Calculated properties

SrLaAg2As2 (P-3m1) (on the lattice of SrLaAg2Sb2) was studied in r2SCAN meta-GGA, where its lowest optical phonon at the zone centre (negative if imaginary) equals 56.42 cm⁻¹.
Ag3BiS4 (I-42m) was studied in BEEF-vdW, where its lowest optical phonon at the zone centre (negative if imaginary) equals 32.12 cm⁻¹.
Hg2Zn3Se4Te (R3m) (at 2 GPa) was studied in DFT (PBEsol), where its lowest optical phonon at the zone centre (negative if imaginary) equals 15.74 cm⁻¹.
Within DFT (PBEsol), NbNi3 (Pmmn) is found to have a lowest optical phonon at the zone centre (negative if imaginary) of 144.8 cm⁻¹.
Within PET-OMat-S (machine-learned potential), Mn2AlB2 MAB phase (-1% uniaxial strain along [100]) is found to have a lowest optical phonon at the zone centre (negative if imaginary) of 212.5 cm⁻¹.
Within r2SCAN meta-GGA, SrV2O6 (C2/m) (on the lattice of BaV2O6) is found to have a lowest optical phonon at the zone centre (negative if imaginary) of 80.73 cm⁻¹.
ZrNbBi (I4/mmm) was studied in DFT (PBEsol), where its lowest optical phonon at the zone centre (negative if imaginary) equals 68.39 cm⁻¹.
Within MACE-MPA-0 (machine-learned potential), Li2Cd2BrCl5 (P1) is found to have a lowest optical phonon at the zone centre (negative if imaginary) of 57.24 cm⁻¹.